Crystal; Symmetry; System; Method; Remark; Average DOS within approximately ±0.2 eV of the Fermi level [states/eV per atom]
CuNb2(101) surface; I4/mcm, tetragonal; 9.5 Å thin film; DFT-PBEsol; -; 1.155
Ge2Ni3SiTi3(10-10) surface; P-62m, hexagonal; 16.0 Å thin film; BEEF-vdW; -; 0.822
ScPd7As2; I4/mmm; (100) surface, 6.0 Å film; HISS; -; 0.252
PdRh(11-20) surface; P3m1, trigonal; 6.8 Å thin film; optB88-vdW; doubtful; 1.814